r2SCAN+rVV10//rev-vdW-DF2 gives O-covered Ir(211) surface (atomic O adlayer) (surface cell area 1.09 nm²) (remark: the surface itself rearranges) a mean energy of formation per adsorbate from O2(g) at 18.3 per nm² of -1.33 eV. r2SCAN+rVV10//rev-vdW-DF2 predicts that an adlayer of atomic N on Sc/Si-terminated ScSi(010) (axes c < a < b) (1.16 nm² cell) (remark: not checked against measurements; the surface itself rearranges; at best metastable in rev-vdW-DF2; lies above a mixture of thinner and denser layers in rev-vdW-DF2) has a mean energy of formation per adsorbate from N2(g) at 10.3 per nm² of -1.37 eV. RPBE//rev-vdW-DF2 gives an adlayer of atomic H on Si-terminated IrSi(011) (axes b < a < c) (1.57 nm² cell) (remark: not checked against measurements; lies above a mixture of thinner and denser layers in rev-vdW-DF2) a mean energy of formation per adsorbate from H2(g) at 2.5 per nm² of -0.33 eV. rev-vdW-DF2 predicts that an adlayer of atomic C on Si/Ti-terminated C54-TiSi2(131) (axes a < b < c) (1.11 nm² cell) (remark: not checked against measurements; the surface itself rearranges; at best metastable in rev-vdW-DF2) has a mean energy of formation per adsorbate from CH4(g) and H2(g) at 11.8 per nm² of 1.99 eV. optB88-vdW//rev-vdW-DF2 predicts that an atomic C adlayer on the Mo/Si-terminated (110) surface of tetragonal MoSi2 (surface cell area 1.25 nm²) (remark: not checked against measurements) has a mean energy of formation per adsorbate from CH4(g) and H2(g) at 0.8 per nm² of 1.38 eV, a mean energy of formation per adsorbate from CH4(g) and H2(g) at 2.4 per nm² of 1.46 eV and a mean energy of formation per adsorbate from CH4(g) and H2(g) at 4.0 per nm² of 1.77 eV. RPBE//rev-vdW-DF2 gives an adlayer of atomic C on Al-terminated Al3Ti(110) (1.4 nm² cell) (remark: not checked against measurements; the surface itself rearranges; lies above a mixture of thinner and denser layers in rev-vdW-DF2) a mean energy of formation per adsorbate from CH4(g) and H2(g) at 2.1 per nm² of 2.51 eV and a mean energy of formation per adsorbate from CH4(g) and H2(g) at 4.3 per nm² of 2.29 eV. RPBE//rev-vdW-DF2 predicts that the ruthenium (0001) surface with adsorbed NH (surface cell area 1.02 nm²) (remark: a forced packing, past saturation) has a mean energy of formation per adsorbate from NH3(g) and H2(g) at 16.7 per nm² of 1.19 eV. RPBE//rev-vdW-DF2 gives Mo adatoms on Mo(111) (surface cell area 1.2 nm²) (remark: not checked against measurements) a mean formation energy per adsorbate under Mo-rich conditions (μ_Mo of the bulk solid) at 0.8 nm⁻² of 0.17 eV, a mean formation energy per adsorbate under Mo-rich conditions (μ_Mo of the bulk solid) at 5.8 nm⁻² of -0.02 eV and a mean formation energy per adsorbate under Mo-rich conditions (μ_Mo of the bulk solid) at 17.5 nm⁻² of 0.01 eV. RPBE//rev-vdW-DF2 predicts that adsorbed layer of O atoms on Si-terminated NbSi2(10-12) (surface cell area 1.53 nm²) (remark: not checked against measurements; the surface itself rearranges; at best metastable in rev-vdW-DF2; may be far too high, as forms that rebuild the surface were set aside) has a mean energy of formation per adsorbate from O2(g) at 21.5 per nm² of -2.99 eV. optB88-vdW//rev-vdW-DF2 gives an adlayer of CH3O on Cu(111) (0.9 nm² cell) an adsorbate formation energy, averaged over all adsorbates at 8.9/nm², with respect to CH4(g), H2O(g) and H2(g) of 1.03 eV and an adsorbate formation energy, averaged over all adsorbates at 10.0/nm², with respect to CH4(g), H2O(g) and H2(g) of 1.17 eV. r2SCAN+rVV10//rev-vdW-DF2 predicts that an adlayer of CHC on the Al termination of Al3Ta(110) (surface cell area 1.4 nm²) (remark: not checked against measurements; the surface itself rearranges) has a mean energy of formation per adsorbate from CH4(g) and H2(g) at 2.9 per nm² of 3.49 eV, a mean energy of formation per adsorbate from CH4(g) and H2(g) at 4.3 per nm² of 3.46 eV and a mean energy of formation per adsorbate from CH4(g) and H2(g) at 7.2 per nm² of 3.58 eV. r2SCAN+rVV10//rev-vdW-DF2 predicts that an adlayer of ZrCp on Si-terminated ZrSi2(021) (axes c < a < b) (surface cell area 1.53 nm²) (remark: not checked against measurements) has an adlayer formation energy per adsorbate at 0.7/nm², with bulk Zr, gaseous CH4 and gaseous H2 as reference states of 3.26 eV, an adlayer formation energy per adsorbate at 1.3/nm², with bulk Zr, gaseous CH4 and gaseous H2 as reference states of 3.27 eV, an adlayer formation energy per adsorbate at 2.0/nm², with bulk Zr, gaseous CH4 and gaseous H2 as reference states of 3.37 eV, an adlayer formation energy per adsorbate at 2.6/nm², with bulk Zr, gaseous CH4 and gaseous H2 as reference states of 3.57 eV, an adlayer formation energy per adsorbate at 3.3/nm², with bulk Zr, gaseous CH4 and gaseous H2 as reference states of 3.85 eV and an adlayer formation energy per adsorbate at 3.9/nm², with bulk Zr, gaseous CH4 and gaseous H2 as reference states of 4.08 eV. optB88-vdW//rev-vdW-DF2 gives an adlayer of acac on Si-terminated CoSi2(111) (1.49 nm² cell, acac: acetylacetonate) (remark: not checked against measurements; the surface itself rearranges; a forced packing, past saturation) an adsorbate formation energy, averaged over all adsorbates at 6.1/nm², with respect to CH4(g), H2O(g) and H2(g) of 5.53 eV. rev-vdW-DF2 gives adsorbed layer of C atoms on Al/Ni-terminated NiAl(110) (surface cell area 0.94 nm²) (remark: not checked against measurements; the surface itself rearranges) a mean energy of formation per adsorbate from CH4(g) and H2(g) at 6.4 per nm² of 2.69 eV and a mean energy of formation per adsorbate from CH4(g) and H2(g) at 8.5 per nm² of 2.78 eV. RPBE//rev-vdW-DF2 gives an adlayer of N(CH3)2 on Si-terminated HfSi(210) (axes b < c < a) (1.07 nm² cell) (remark: not checked against measurements; the surface itself rearranges) an adsorbate formation energy, averaged over all adsorbates at 6.5/nm², with respect to CH4(g), NH3(g) and H2(g) of 3.29 eV. rev-vdW-DF2 gives an adlayer of CN on Ni/Si-terminated NiSi(111) (1.16 nm² cell) (remark: not checked against measurements; the surface itself rearranges) an adsorbate formation energy, averaged over all adsorbates at 8.6/nm², with respect to CH4(g), NH3(g) and H2(g) of 2.67 eV and an adsorbate formation energy, averaged over all adsorbates at 10.4/nm², with respect to CH4(g), NH3(g) and H2(g) of 2.92 eV. r2SCAN+rVV10//rev-vdW-DF2 predicts that Sc adatom overlayer on Al/Sc-terminated Al3Sc(111) (surface cell area 1.16 nm²) (remark: not checked against measurements; lies above a mixture of thinner and denser layers in rev-vdW-DF2) has a mean formation energy per adsorbate under Sc-rich conditions (μ_Sc of the bulk solid) at 6.9 nm⁻² of 0.05 eV. rev-vdW-DF2 gives an adlayer of Cp on Si-terminated TiSi(210) (axes b < c < a) (surface cell area 1.95 nm²) (remark: not checked against measurements; the surface itself rearranges) a mean energy of formation per adsorbate from CH4(g) and H2(g) at 3.1 per nm² of 4.87 eV, a mean energy of formation per adsorbate from CH4(g) and H2(g) at 3.6 per nm² of 5.01 eV and a mean energy of formation per adsorbate from CH4(g) and H2(g) at 4.1 per nm² of 5.16 eV. optB88-vdW//rev-vdW-DF2 gives CH overlayer on CoAl(110) with both Al and Co exposed (surface cell area 0.91 nm²) (remark: not checked against measurements) a mean energy of formation per adsorbate from CH4(g) and H2(g) at 1.1 per nm² of 0.93 eV, a mean energy of formation per adsorbate from CH4(g) and H2(g) at 4.4 per nm² of 0.95 eV and a mean energy of formation per adsorbate from CH4(g) and H2(g) at 9.9 per nm² of 1.41 eV. r2SCAN+rVV10//rev-vdW-DF2 gives F-adatom-covered ε-TaN(10-11) (N-terminated) (surface cell area 1.12 nm²) (remark: not checked against measurements; the surface itself rearranges; at best metastable in rev-vdW-DF2; lies above a mixture of thinner and denser layers in rev-vdW-DF2; may be far too high, as forms that rebuild the surface were set aside) a mean energy of formation per adsorbate from F2(g) at 18.8 per nm² of -3.85 eV. r2SCAN+rVV10//rev-vdW-DF2 predicts that P-covered Co(0001) surface (atomic P adlayer) (surface cell area 0.85 nm²) (remark: not checked against measurements) has a mean energy of formation per adsorbate from PH3(g) and H2(g) at 1.2 per nm² of -1.22 eV. optB88-vdW//rev-vdW-DF2 predicts that an adlayer of CH on W(110) (1.14 nm² cell) has a mean energy of formation per adsorbate from CH4(g) and H2(g) at 0.9 per nm² of -0.05 eV, a mean energy of formation per adsorbate from CH4(g) and H2(g) at 3.5 per nm² of -0.15 eV, a mean energy of formation per adsorbate from CH4(g) and H2(g) at 5.3 per nm² of 0.10 eV, a mean energy of formation per adsorbate from CH4(g) and H2(g) at 7.0 per nm² of 0.22 eV, a mean energy of formation per adsorbate from CH4(g) and H2(g) at 8.8 per nm² of 0.35 eV and a mean energy of formation per adsorbate from CH4(g) and H2(g) at 10.5 per nm² of 0.45 eV. optB88-vdW//rev-vdW-DF2 predicts that an adlayer of SiCl on the Si termination of NiSi2(111) (surface cell area 1.15 nm²) (remark: not checked against measurements) has an adsorbate formation energy, averaged over all adsorbates at 0.9/nm², with respect to SiH4(g), HCl(g) and H2(g) of -0.86 eV, an adsorbate formation energy, averaged over all adsorbates at 3.5/nm², with respect to SiH4(g), HCl(g) and H2(g) of -1.16 eV, an adsorbate formation energy, averaged over all adsorbates at 5.2/nm², with respect to SiH4(g), HCl(g) and H2(g) of -1.19 eV and an adsorbate formation energy, averaged over all adsorbates at 10.4/nm², with respect to SiH4(g), HCl(g) and H2(g) of -0.85 eV. r2SCAN+rVV10//rev-vdW-DF2 gives CHC overlayer on RuAl(110) with both Al and Ru exposed (surface cell area 1.01 nm²) (remark: not checked against measurements; the slab's lower magnetic state isn't used) a mean energy of formation per adsorbate from CH4(g) and H2(g) at 6.9 per nm² of 2.78 eV and a mean energy of formation per adsorbate from CH4(g) and H2(g) at 7.9 per nm² of 2.93 eV. RPBE//rev-vdW-DF2 gives an adlayer of CH3O on Al-terminated γ-TiAl(110) (1.37 nm² cell) (remark: not checked against measurements; at best metastable in rev-vdW-DF2; may be far too high, as forms that rebuild the surface were set aside) an adsorbate formation energy, averaged over all adsorbates at 17.5/nm², with respect to CH4(g), H2O(g) and H2(g) of 2.65 eV. r2SCAN+rVV10//rev-vdW-DF2 predicts that N,N'-dimethylacetamidinate on CoSi(100) with mixed Co–Si termination (1.56 nm² cell, Me-amd: N,N'-dimethylacetamidinate) (remark: not checked against measurements; a forced packing, past saturation; the slab's lower magnetic state isn't used) has an adsorbate formation energy, averaged over all adsorbates at 5.1/nm², with respect to CH4(g), NH3(g) and H2(g) of 4.92 eV. r2SCAN+rVV10//rev-vdW-DF2 predicts that an adlayer of atomic C on Si-terminated Mo3Si(110) (1.35 nm² cell) (remark: not checked against measurements; the surface itself rearranges) has a mean energy of formation per adsorbate from CH4(g) and H2(g) at 8.9 per nm² of 2.20 eV, a mean energy of formation per adsorbate from CH4(g) and H2(g) at 9.6 per nm² of 2.24 eV, a mean energy of formation per adsorbate from CH4(g) and H2(g) at 10.3 per nm² of 2.27 eV, a mean energy of formation per adsorbate from CH4(g) and H2(g) at 11.1 per nm² of 2.28 eV and a mean energy of formation per adsorbate from CH4(g) and H2(g) at 12.6 per nm² of 2.37 eV. rev-vdW-DF2 predicts that an adlayer of Cp on Pt(111) (surface cell area 1.69 nm²) (remark: not checked against measurements; lies above a mixture of thinner and denser layers in rev-vdW-DF2) has a mean energy of formation per adsorbate from CH4(g) and H2(g) at 3.5 per nm² of 4.91 eV. r2SCAN+rVV10//rev-vdW-DF2 gives an adlayer of SiF on the Si-terminated (011) surface of MnP-type RhSi (lattice parameters b < a < c) (surface cell area 1.58 nm²) (remark: not checked against measurements) an adsorbate formation energy, averaged over all adsorbates at 0.6/nm², with respect to HF(g), SiH4(g) and H2(g) of -1.86 eV, an adsorbate formation energy, averaged over all adsorbates at 2.5/nm², with respect to HF(g), SiH4(g) and H2(g) of -2.16 eV, an adsorbate formation energy, averaged over all adsorbates at 5.1/nm², with respect to HF(g), SiH4(g) and H2(g) of -2.06 eV, an adsorbate formation energy, averaged over all adsorbates at 7.6/nm², with respect to HF(g), SiH4(g) and H2(g) of -1.88 eV and an adsorbate formation energy, averaged over all adsorbates at 10.1/nm², with respect to HF(g), SiH4(g) and H2(g) of -1.69 eV. RPBE//rev-vdW-DF2 predicts that an adlayer of NH on Si-terminated Mo5Si3(110) (1.01 nm² cell) (remark: not checked against measurements; the surface itself rearranges) has a mean energy of formation per adsorbate from NH3(g) and H2(g) at 11.9 per nm² of 0.20 eV, a mean energy of formation per adsorbate from NH3(g) and H2(g) at 13.9 per nm² of 0.33 eV and a mean energy of formation per adsorbate from NH3(g) and H2(g) at 16.9 per nm² of 0.46 eV.